First-principles data

AcPdPtO6 [P-31c] | r2SCAN meta-GGA | plasma frequency: 1.22 eV | Fermi-surface rms average of v_F: 1.17 ×10⁵ m/s | product of resistivity and mean free path: 41.7 ×10⁻¹⁶ Ω m² | minimum plasma energy ħω_p: 1.19 eV | largest principal value of ω_p: 1.27 eV | ρλ along the most favorable axis: 37.9 ×10⁻¹⁶ Ω m²
Sr2MgAu4Ge3 [P-4m2] | r2SCAN meta-GGA | plasma frequency: 4.65 eV | Fermi-surface rms average of v_F: 6.62 ×10⁵ m/s | product of resistivity and mean free path: 16.3 ×10⁻¹⁶ Ω m² | minimum plasma energy ħω_p: 4.48 eV | largest principal value of ω_p: 4.73 eV | ρλ along the most favorable axis: 15.1 ×10⁻¹⁶ Ω m²
MnIn5I7 [Cm] | r²SCAN+U+rVV10 | magnitude of the Mn spin magnetic moment with spin-orbit coupling: 4.51 μB | total spin magnetic moment with spin-orbit coupling: 5.00 μB per formula unit
CaGd2O4 [Pnma] | r2SCAN meta-GGA | distance between the nearest gadolinium and oxygen atoms: 2.19 Å | distance between the nearest calcium and oxygen atoms: 2.42 Å
Ta2P [Pnnm] | r2SCAN meta-GGA | ρλ along the worst axis: 32.4 ×10⁻¹⁶ Ω m²
LuAg2ScO4 [P-3m1] | r2SCAN meta-GGA | formation energy from the elements: -2.47 eV atom⁻¹
Fr2Ag2TiSe4 [C222] | r²SCAN+rVV10 | average Bader volume of Fr: 40.7 Å3 | average Bader volume of Ag: 23.1 Å3 | average Bader volume of Ti: 10.7 Å3 | average Bader volume of Se: 35.0 Å3
NpHAt2 [R3m] | r²SCAN+rVV10 | ΔE to next VB (same spin): 0.00 eV
Sr2Zn3Sn [Fmmm] | r2SCAN meta-GGA | perceptual lightness L*: 80 | a*: 0.00 | b*: 26 | chroma (C*_ab): 26
CaLa3Ti4O12 [Pm] | r²SCAN+U | average QTAIM charge of Ca: 1.61 e | average QTAIM charge of La: 2.12 e | average QTAIM charge of Ti: 2.13 e | average QTAIM charge of O: -1.38 e
Sc6Ru5Rh [Immm] | r2SCAN meta-GGA | theoretical E_gap: 0.00 eV
Na3GdMn3O3(AsO4)3 [P63/m] | r²SCAN+U | electron DOS effective mass: 3.7 m_e | effective density of states for electrons at T = 300 K: 1.8e+20 cm^-3 | E(next same-spin CB) − E(lowest CB): 0.00 eV | energy distance to the bottom of the conduction band of opposite spin: 1.39 eV | hole effective mass: 5.6 m_e | density of states effective mass of holes: 4.9 m_e
Y2NpO6 [Immm] | r²SCAN+U | magnitude of the Np spin magnetic moment with spin-orbit coupling: 1.04 μB
ordered In0.5Al0.5WO4 [P-3m1] | r²SCAN+U shifted to the HSE06 gap | lowest photon energy with direct absorption coefficient α_dir ≥ 1 μm⁻¹: 4.92 eV | theoretical energy difference ΔE (absorption onset minus band gap): 0.06 eV | lowest photon energy with direct absorption coefficient α_dir ≥ 10 μm⁻¹: 4.99 eV | 589 nm absorption coefficient due to k-conserving transitions: 0.00 per μm | maximum theoretical PV efficiency for a 0.5-micrometer-thick absorber (direct absorption only): 0.0 %
NbFe3Ga2 [C2/m] | r2SCAN meta-GGA | net spin moment: 0.00 μB/atom
ordered GaAs0.75P0.25 [P-43m] | r2SCAN meta-GGA | electron effective mass m*: 0.08 m_e [experimental value: GaAs0.75P0.25 (alloy, F-43m): electron mass = 0.15 m_e (5.7e+18 carriers per cm³, 300 K, n-type, reflectivity and Faraday rotation)]